DFT results

the coincidence interface of Al3Sc(111) with Ti-terminated TiN(111), matched at 1:4 surface cells, rotated by 0°, TiN strained by -3.4% and -3.4% by r2SCAN (remark: an idealized interface; the partner is strained, as a thick film wouldn't be) → shortest Al-N distance across the interface 3.82 Å, shortest Al-Ti distance across the interface 2.82 Å, shortest Sc-N distance across the interface 4.02 Å, shortest Sc-Ti distance across the interface 3.00 Å